First-principles data

Task: estimate the DFT-PBEsol result for AlIn3Cu4O8 (P2/m) (+1% axial strain along [001] at fixed cross-section).
Answer: conduction-band effective mass 0.49 m₀

Q: What does GLLB-SC give for CO2 (P3221) (at a pressure of 2.5 GPa)?
A: The conduction-band effective mass is 1.26 m₀.

Task: estimate the DFT-r2SCAN result for ordered Cd0.5Zn0.5S (P-4m2).
Answer: conduction-band effective mass 0.17 m₀

Q: What does DFT-PBE give for SnTiCa2O6 (Pmm2)?
A: The conduction-band effective mass is 1.31 m₀.

Task: estimate the TASK result for ZnMgSSe (P3m1) ((0001) biaxial strain, ε = +1.5%).
Answer: conduction-band effective mass 0.25 m₀

Q: What does DFT-PBEsol give for AlIn5N6 (R3) (remark: doubtful: the gap is so narrow that the bands may be inverted)?
A: The conduction-band effective mass is 0.04 m₀.

Task: estimate the DFT (LDA) result for tetragonal TiBaO3.
Answer: conduction-band effective mass 0.61 m₀
When TiBaO3 (P4mm) is measured, the electron mass is 6.5 m_e (n-type).

Q: What does PBEsol+D3(BJ) give for ordered Ge1.5Si1.5N4 (Pm) ([001] axis strained uniaxially by +0.5%)?
A: The conduction-band effective mass is 0.37 m₀.

Q: What does DFT-PBEsol give for Ta2O5 (Pmm2) ([001] axis strained uniaxially by +0.5%)?
A: The conduction-band effective mass is 0.57 m₀.

Q: What does DFT-PBEsol give for LaLuAl2O6 (Imm2)?
A: The conduction-band effective mass is 0.84 m₀.

Task: estimate the RPBE result for CrKO2 (C2/m).
Answer: conduction-band effective mass 2.10 m₀

Task: estimate the r2SCAN+D3(BJ) result for Ga2In2SSe3 (P3m1) ((0001) biaxial strain, ε = +1%).
Answer: conduction-band effective mass 0.15 m₀

Task: estimate the DFT-PBEsol result for Ti2Si3C5 (R3m) (+1.6% axial strain along [1-100] at fixed cross-section) (remark: doubtful).
Answer: conduction-band effective mass 0.71 m₀

Task: estimate the MS2 result for GaAlSb2 (Pmc21) (remark: doubtful).
Answer: conduction-band effective mass 0.16 m₀

Task: estimate the DFT-PBE result for GaAlO3 (Cm) (-0.5% biaxial strain in the (001) plane).
Answer: conduction-band effective mass 0.31 m₀

Task: estimate the mBJ result for orthorhombic ZnSiN2 (Pna21) ([100] axis strained uniaxially by +1.5%).
Answer: conduction-band effective mass 0.35 m₀

Q: What does DFT-PBE give for Zr2PbSnO6 (Pmm2) ([010] axis strained uniaxially by +0.75%)?
A: The conduction-band effective mass is 0.37 m₀.

Task: estimate the DFT-PBE result for Ti2AlLiO6 (P4/mmm).
Answer: conduction-band effective mass 0.38 m₀

Task: estimate the DFT-PBE result for an isolated sheet of ordered Sb2Se1.5Te1.5 (strained -3% along both in-plane axes).
Answer: conduction-band effective mass 0.13 m₀

Q: What does DFT-PBE give for Ba3HfZr2O9 (P4/mmm) (at 3 GPa)?
A: The conduction-band effective mass is 0.48 m₀.

Q: What does DFT-PBE give for ordered Mg0.4Zn0.6O (R3m)?
A: The conduction-band effective mass is 0.23 m₀.

Task: estimate the LAK result for ordered Ga0.5Al0.5N (P3m1) (lattice fixed to that of InAlN2).
Answer: conduction-band effective mass 0.21 m₀

Task: estimate the WC result for Hf2PbSrO6 (I-42m) (remark: doubtful).
Answer: conduction-band effective mass 0.45 m₀

Q: What does DFT-PBEsol give for AlB4N5 (R3m) ((10-10) biaxial strain, ε = -1%)?
A: The conduction-band effective mass is 0.48 m₀.